Computed values

Na4PbGe2S6 (C2) by DFT-r2SCAN -> rms displacement at 298 K (Na, a) 0.155 Å, rms displacement at 298 K (Na, b) 0.148 Å, rms displacement at 298 K (Na, c) 0.152 Å, rms displacement at 298 K (Pb, a) 0.115 Å, rms displacement at 298 K (Pb, b) 0.115 Å, rms displacement at 298 K (Pb, c) 0.126 Å
NaEuCu2F8 (I422) by DFT-r2SCAN -> rms displacement along one axis at 298 K (Na) 0.117 Å, rms displacement along one axis at 298 K (Eu) 0.080 Å, rms displacement along one axis at 298 K (Cu) 0.094 Å, rms displacement along one axis at 298 K (F) 0.119 Å
SrTiSiO5 (C2/c), Nb substitutional on Ti by r2SCAN with HSE06 band edges (remark: further charges may be stable) -> transition level below conduction band (+1/0) 0.77 eV
Ca2ZrTiSi2O10 (P-1), Mn on Zr's site, in the growth that favours it most by r2SCAN with HSE06 band edges (remark: further charges may be stable) -> formation energy with Fermi level in mid gap 0.54 eV
Ca6Al2Sn (Immm) by DFT-r2SCAN -> resistivity times mean free path along worst axis 149 ×10⁻¹⁶ Ω m²
F-43m BeSe(110) on Cmc21 Bi2SiO5(100) by r2SCAN+rVV10 with HSE06 band edges (remark: this method missed its lab check) -> conduction offset (film less substrate) 1.02 eV
ScPdAgAu (I-4m2) by DFT-r2SCAN -> field gradient Vzz (Au) 2.86 ×10²¹ V/m², field gradient's asymmetry (Au) 0.00
YBO2Te (Cmc2_1), temp. 300 K by DFT-r2SCAN -> lattice thermal conductivity within one 100 nm grain (a) 4.2 W/(m K), lattice thermal conductivity within one 100 nm grain (b) 1.3 W/(m K), lattice thermal conductivity within one 100 nm grain (c) 8.9 W/(m K)
Mn2Co4Zn3 (P-3m1) by r2SCAN with spin–orbit coupling -> orbital moments (spins along c, Mn) 0.015 μB, orbital moments (spins along a, Mn) 0.015 μB
Cu6ZnO8 (Fm-3m), neutral vacancy on the Zn sublattice, Zn-rich chemical potentials by DFT-r2SCAN (remark: ends as Cu on Zn's site beside a vacancy of Cu) -> defect formation energy 4.69 eV
Ba3Gd2IrO9 (P-3m1) by DFT-r2SCAN -> quadrupole coupling size (Ir) 30.0 MHz, highest NQR line (Ir) 15.0 MHz
LiTiF5 (C2/c), Nb substitutional on Ti by r2SCAN with HSE06 band edges (remark: further charges may be stable) -> transition level above valence band (+1/0) 5.46 eV, transition level below conduction band (+1/0) 0.92 eV
Ba3In2O6 (I4/mmm), interstitial Ba, defect formation energy minimized over growth conditions by r2SCAN with HSE06 band edges (remark: further charges may be stable) -> formation energy with Fermi level in mid gap 0.94 eV
Ba3Sr2In2 (R-3m) by DFT-r2SCAN -> quadrupole coupling size (In) 8.78 MHz, highest NQR line (In) 1.46 MHz
NbMn3 (R-3m) by DFT-r2SCAN -> energy above hull 122 meV/atom
Hf3Fe2Zn3 (P-62m) by DFT-r2SCAN -> Curie temperature 638 K, spin wave stiffness 548 meV Å², exchange stiffness 5.4 pJ/m
HfIrPtCu (Pmmm), 193Ir Mössbauer spectrum by DFT-r2SCAN -> quadrupole splitting (Ir) 3.15 mm/s, field gradient Vzz (Ir) 18.9 ×10²¹ V/m², field gradient's asymmetry (Ir) 0.71
K2NaNp2O7 (Cmc2_1) by DFT-r2SCAN -> nearest neighbours (Np–O) 1.92 Å, nearest neighbours (Na–O) 2.65 Å, nearest neighbours (K–O) 2.66 Å
Cu3Mg2SbO6 (R-3c) by DFT-r2SCAN -> hole Frohlich coupling 2.38, hole polaron binding 182 meV
RhTiRuSe4 (Cm) by DFT-r2SCAN -> universal anisotropy index 0.43
FeV2O5 (Cmcm) by r2SCAN+U shifted to the HSE06 gap -> direct absorption at 589 nm 12 per μm
AuInSnSe3 (Cmcm), electrons by r2SCAN with spin–orbit coupling (remark: The undoped crystal's own electrons and holes change the coefficient by 10 μV/K or more up to 10¹⁹ per cm³ at 600 K and up to 10¹⁹ at 900 K, and the second set's often at heavier doping and lower temperature too. Those values hang on the gap, and on giving electrons and holes the same relaxation time. r2SCAN usually makes a gap too narrow. HSE06 gives these bands a gap of 0.63 eV) -> Seebeck coefficient at 300 K (doping 1e+21 per cm³) -36 μV/K
CsPuSeF2 (Cmcm) by r2SCAN+rVV10 -> states at the Fermi level per eV per atom of its element (Pu 6d) 0.019, states at the Fermi level per eV per atom of its element (Pu 5f) 0.13, states at the Fermi level per eV per atom of its element (Se 4p) 0.009, states at the Fermi level per eV per atom of its element (F 2p) 0.00
MgNiO3 (R-3), holes by HSE06 with spin–orbit coupling (remark: The holes are so heavy that they may hop rather than move in bands, which the calculation assumes) -> Seebeck coefficient at 900 K (doping 1e+18 per cm³) 931 μV/K, Seebeck coefficient at 900 K (doping 1e+19 per cm³) 733 μV/K, Seebeck coefficient at 900 K (doping 1e+20 per cm³) 534 μV/K, Seebeck coefficient at 900 K (doping 1e+21 per cm³) 335 μV/K